DFT results

DFT (PBEsol) run on MoIr₅ (No. 10) finished: atomic volume = 14.2 Å³ per atom